Simulation summary

We ran r²SCAN+rVV10 on the reaction Ga (adatom) + In (top layer) → Ga (top layer) + In (adatom) (incorporation of an adatom) on bare InN(11-20) (1.40 nm² simulation cell) (remark: includes a rearrangement of the surface) and found that its Bader charge of the Ga atom (in the top layer) is 1.51 e.
We ran CCSD(T)//ωB97X-D3(BJ) on the gas-phase dissociative ionization e⁻ + TiCpH2 → TiH2⁺ (rearranged) + Cp + 2 e⁻ (remark: not checked against measurements) and found that its thermochemical threshold Eth(0 K) is 11.55 eV.
When *NHN → *NH + *N over Ir(211) is calculated with RPBE//rev-vdW-DF2 (remark: not checked against measurements), the reaction energy for separately adsorbed reactants and products is -1.03 eV.
We ran r²SCAN+rVV10 on rescaled PBEsol geometries on the step along [001] on the (110) surface of MoSi2 (C11b structure, unreconstructed, one layer high, from the vicinal (210) surface with terraces 6.8 Å wide) (remark: such dipoles came out smaller than the few measured ones) and found that its dipole moment per step-edge period μ_step (positive for a work function decrease) is -0.780 D.
When a shorted capacitor of wurtzite Al0.67Sc0.33N (0001) between Pt(111) electrodes (8 cation planes thick, ordered alloy with zigzag chains of the rarer cation, at -1% biaxial strain, fcc Pt strained to fit the film, abrupt single-domain model) is calculated with LDA on r²SCAN+rVV10 geometries (remark: not checked against measurements), the Ez in the film (+z along the out-of-plane polarization) is 1.8 MV/cm.
When Zr-alloyed BaTiO3 perovskite with 3 Zr on the Ti sublattice per 8 formula units (one special quasirandom structure, stress-free, monoclinic Cm) is calculated with HSE06 on r²SCAN+rVV10 geometries (remark: not checked against measurements), the calculated Eg is 4.13 eV.
We ran a mean-field microkinetic model on RPBE//rev-vdW-DF2 (worse than guessing on published processes) on thermal ALD of rhodium on Rh(211) with [RhCl(PF3)2]2 as the precursor and N2H4 as the co-reactant (doses: 10 Pa for 2 s then 100 Pa for 10 s, with 5 s purges) (remark: this model missed its lab check; every site acts as a step edge in the model; self-limited growth) and found that its net growth per cycle (GPC) of Rh at 100 °C is 5.0 atoms/nm², its net growth per cycle (GPC) of Rh at 200 °C is 6.7 atoms/nm² and its net growth per cycle (GPC) of Rh at 300 °C is 9.2 atoms/nm².
When one W atom on free-standing single-layer h-BN with one missing B atom, under 2% biaxial tensile strain (adsorbed state, relaxed) is calculated with r²SCAN+rVV10 (remark: this method missed its lab check), the vertical distance from the sheet midplane is 1.15 Å.
When polar orthorhombic HfO2 (space group Pca2₁) ((001) film at 0% in-plane biaxial strain, single-domain switching via the tetragonal structure) is calculated with DFT-PBEsol (remark: the same calculation in r2SCAN+rVV10 missed its lab check; real films switch at far lower fields), the Ec (intrinsic, max. path slope, forward) is 17.8 MV/cm and the intrinsic Ec from the steepest slope of the path (backward) is 17.8 MV/cm.
We ran r²SCAN+rVV10 on PCl3 adsorbed on bare NiSi(010), in the setting Pnma, whose b is the shortest axis (coverage 0.89 per nm², reacted: split into PCl2 (on Ni and Si) and Cl (on Si), 1 P-Cl bond opened) (remark: not checked against measurements; the thin slab distorts; the surface is metastable, as it has a lower form; other products may be lower) and found that its reaction energy for chemisorption from the gas, with reaction at the surface (negative = exothermic) is -3.32 eV.
We ran transition-state theory on ωB97M-V//r²SCAN+rVV10 on the ligand transfer F* + AlCl(CH3)2 → Cl* + AlF(CH3)2, which hands Cl to a top Zr atom (originally bonded to 5 F and 3 O) on F-covered monoclinic ZrO2(-111), 18.0 F atoms/nm² (in-plane supercell area: 1.33 nm2) (remark: r2SCAN+rVV10 missed its lab check on barriers; a higher saddle may lie on the way; the barrier may be largely the molecule's release from another site; the products lie above the transition state; the starting site has a lower form; the surface is metastable, as it has a lower form) and found that its log10 k_ads→TS (s⁻¹) at 150 °C, adsorbed state as reactant is 4.1, its log10 k_ads→TS (s⁻¹) at 250 °C, adsorbed state as reactant is 5.8 and its log10 k_ads→TS (s⁻¹) at 350 °C, adsorbed state as reactant is 7.0.
We ran DFT-r2SCAN on an O atom (bonded to 1 Ga and 3 Zn at 1.86 to 2.14 Å) in amorphous Ga-Zn oxide (Ga:Zn = 5:1) (defect-free, quenched sample 2) (remark: such values missed their lab check; a learned potential made the glass) and found that its ¹⁷O quadrupole coupling C_Q (eQV_zz/h) is 2.48 MHz and its EFG asymmetry parameter η is 0.69.
When rock salt AlN (fully relaxed cell) is calculated with HSE06 on r²SCAN+rVV10 geometries (remark: this method missed its lab check), the calculated Eg is 6.11 eV.
We ran optB88-vdW//rev-vdW-DF2 on CH2CNCH* dissociation to CHCNCH* + H* on the IrAl(110) surface exposing both Al and Ir (remark: not checked against measurements) and found that its reaction energy for separately adsorbed reactants and products is -0.04 eV.
When subsurface interstitial H under the Al/Sc-terminated Al3Sc(111) surface (the most weakly bound atom of an adsorbed layer of 10.3 H atoms/nm² (9 per cell), with the others left on the surface, most stable site up to 2.15 Å deep) is calculated with BEEF-vdW on rescaled rev-vdW-DF2 geometries (remark: the same calculation in rev-vdW-DF2 missed its lab check on pure metals), the E − E(H on surface) is 0.24 eV.
We ran DFT-HSE06 on the Y interstitial (Y_i) in diamond cubic Si in Fd-3m, No. 227 (spin state with total moment 2 μB for defect charge +1 and 3 μB for defect charge 0) (remark: the spin is unsure) and found that its (+/0) thermodynamic transition level above the valence band edge is 0.93 eV and its (+/0) thermodynamic transition level below the conduction band edge is 0.21 eV.
When MoO2(ads) on Si-precovered Mo(110) with an Si areal density of 16.9 × 10^14 cm⁻² (periodic surface cell of 1.12 square nanometres) is calculated with optB88-vdW//rev-vdW-DF2 (remark: the same calculation in rev-vdW-DF2 missed its lab check on clean surfaces; an adsorbed state may be short-lived), the adsorption energy relative to that on the clean surface (positive = destabilized) is 1.52 eV.
We ran HSE06 on r²SCAN geometries on the recoil ejection of OH from the surface of (0001)-oriented beta-Si3N4 with 6.0 OH plus 6.0 NH per nm² of surface (kick along the outward normal to the group OH as a whole, which has 1 O-Si bond to the surface and whose O is outermost, 1.50 nm² cell at 0 K) (remark: not checked against measurements) and found that its unrelaxed removal energy of neutral OH (all atoms fixed) is 5.86 eV.
We ran DFT-PBEsol on randomly located silicon vacancy defects (V_Si) in ZrSi2 (zirconium silicide) in Cmcm, No. 63 (c = 5.9/100 per lattice site, or 9% relative to Si sites only) and found that its shortest Zr–Zr distance is 3.43 Å, its closest Zr···Si contact is 2.64 Å and its shortest Si–Si distance is 2.35 Å.
We ran HSE06 on r²SCAN geometries on an H atom (neighbours Zn at 1.68 Å (which has 2 O), Ga at 1.73 Å (3 O); nearest O at 2.58 and 2.59 Å) at an O vacancy holding two H (charge +1; as two H on metals; the missing O was bonded to 1 Ga and 2 Zn; nearest metals Zn at 1.8 Å, Ga at 2.2 Å, Zn at 2.5 Å, Zn at 3.3 Å and Ga at 3.7 Å) in a-InGaZnO4 at a low density of 5.53 g/cm³ (remark: a learned potential made the glass; the structure isn't a minimum in HSE06; this form is never the stable one in HSE06) and found that its atomic s spin population ρs in the PAW sphere is 0.075 electrons.
When an isolated neutral Zr–Au atom pair (lowest electronic state found, head-on collision, vs. center-of-mass energy) is calculated with scalar-relativistic LDA (remark: not checked against measurements), the distance of closest approach at 1000 eV is 0.725 Å and the distance of closest approach at 3000 eV is 0.529 Å.
We ran harmonic transition-state theory on RPBE//rev-vdW-DF2 on the reaction Co(CO)* → Co* + CO* on Si-terminated CoSi2(111) precovered with 16.1 Si per nm² (periodic surface cell of 1.12 square nanometres) (remark: the saddle has no imaginary mode on a rigid slab) and found that its base-10 logarithm of the forward reaction rate constant in s⁻¹ at 200 °C is -6.9, its base-10 logarithm of the forward reaction rate constant in s⁻¹ at 300 °C is -3.4, its base-10 logarithm of the forward reaction rate constant in s⁻¹ at 400 °C is -1.0 and its log10 of the reverse reaction rate per site in s⁻¹ at unit coverages and 300 °C is 12.4.
We ran r²SCAN+rVV10 on the reaction Si-Si + H2O → Si-OH + H-Si of one molecule with one Si-Si bond in hydrogenated amorphous silicon carbide (SiC:H) with 42% H (modelled as Si40C44H60) (at one 2.41 Å bond picked as typical, with the attacked Si bonded to 3 C and 1 Si, and the leaving Si to 3 C and 1 Si at angles of 100°, 104° and 118° to the bond) (remark: this method missed its lab check on reaction energies; the glass is a bond-switching model) and found that its ΔrE relative to the infinitely separated molecule and glass, negative if exoergic is -0.30 eV.
When the reaction RuCpEt(CO)2 → Ru(C5H5)(CO)2* + Et* (RuCpEt(CO)2 = dicarbonyl(cyclopentadienyl)(ethyl)ruthenium) on Cu2O(100) with 5.6 bridging OH/nm² (model of native copper oxide) (10 Pa gas pressure, 1.43 nm² cell) is calculated with transition-state theory on rev-vdW-DF2//r²SCAN+rVV10 (remark: this method missed its lab check on sticking probabilities; the path runs on past a lower product; the product can fall back, so it assumes a further step that takes 1 s; the saddle covers only part of the step; with estimated vibrations), the log10 of the net rate per site in s⁻¹ at 150 °C, for this reaction in the absence of competing ones is -21.9, the log10 of the net rate per site in s⁻¹ at 250 °C, for this reaction in the absence of competing ones is -20.5, the log10 of the net rate per site in s⁻¹ at 350 °C, for this reaction in the absence of competing ones is -19.6 and the log10 of the net rate per site in s⁻¹ at 450 °C, for this reaction in the absence of competing ones is -19.0.
We ran DFT-r2SCAN on the 180° domain wall parallel to (31-40) in BN (wurtzite, P6_3mc) (kinked IDB*, kink spacing 3½ cells, migrating by kink motion, +4% biaxial strain perpendicular to the polar axis) (remark: not checked against measurements) and found that its DW energy is 743.6 mJ/m², its ΔE‡ for a one-step displacement of the whole domain wall, per wall area is 444.5 mJ/m² and its polarization change across the domain wall is 402.9 μC/cm².
We ran DFT-PBEsol on AlN:Ca,Zr (12.5 and 12.5 cat%, respectively), layered hexagonal structure with the layers fixed flat (fully relaxed Al36Ca6Zr6N48 supercell, one special quasi-random structure) (remark: not checked against measurements) and found that its relative energy with respect to the wurtzite phase is 128.4 meV per formula unit.
When the reaction B-O + H2O → B-OH + H-O of one molecule with one B-O bond in borophosphosilicate glass with three B and two P to 14 Si (modelled as Si28B6P4O75) (at one 1.35 Å bond picked as typical, with the attacked B bonded to 3 O, and the leaving O to 1 B and 1 Si at an angle of 142° to the bond) is calculated with transition-state theory on r²SCAN+rVV10 (remark: not checked against measurements; the glass is a bond-switching model; no tunnelling or back reaction), the log10 of the frequency factor in s⁻¹ at 900 °C, zero-point term included is 12.0.
When Ru replacing In (Ru_In) in c-In2O3 (minimum-energy configuration at every charge state) is calculated with DFT-HSE06 (remark: the supercell may bias an open shell's anisotropy; not checked against measurements), the (+1/0) charge transition level above the VBM at -1.5% hydrostatic volume change is 2.477 eV, the (+1/0) charge transition level above the VBM at +1.5% hydrostatic volume change is 2.464 eV, the charge transition level ε(+1/0) relative to the VBM at -2% biaxial strain in the (001) plane, most favorable defect orientation is 2.448 eV, the charge transition level ε(+1/0) relative to the VBM at +2% biaxial strain in the (001) plane, most favorable defect orientation is 2.457 eV, the defect level E(+1/0) − Ev in the most stable orientation, uniaxially stressed along [110] to -1% strain is 2.475 eV and the defect level E(+1/0) − Ev in the most stable orientation, uniaxially stressed along [110] to +1% strain is 2.468 eV.
We ran rev-vdW-DF2 on atomic O adlayer on Cu(111) (periodic surface cell of 0.9 square nanometres) (remark: the surface itself rearranges; at best metastable in rev-vdW-DF2) and found that its Φ at 8.9 adsorbates per nm² is 5.79 eV and its mean Bader partial charge summed over each adsorbate, at 8.9 adsorbates per square nanometer is -0.98 e.
We ran DFT-PBEsol on Cu replacing Al (Cu_Al) in B2 RuAl in Pm-3m, No. 221 (remark: not checked against measurements) and found that its isotropic elastic dipole (positive for lattice expansion) is -2.1 eV.
When the gas-phase reaction ZnMe(NEtMe) → ZnHMe + MeN=CHMe is calculated with ωB97M(2)//PBE0-D3(BJ) (remark: not checked against measurements), the enthalpy of reaction at 298 K is 93.3 kJ mol⁻¹.
We ran HSE06 on r²SCAN geometries on an O atom (bonded to 3 Ga; 2.76 Å from the defect) at interstitial H (charge -1; as a hydroxyl; nearest metals Zn at 2.3 Å, Zn at 2.4 Å, Ga at 2.7 Å, Zn at 2.7 Å and Ga at 2.7 Å) in amorphous multicomponent oxide with In, Ga and Zn cations in a mole ratio of 2:2:1 (remark: such values missed their lab check; a learned potential made the glass; the structure isn't a minimum in HSE06; metals trap two of the electrons, and in HSE06 such forms are almost never as stable as charge +1) and found that its ¹⁷O quadrupole coupling C_Q (eQV_zz/h) is 4.92 MHz.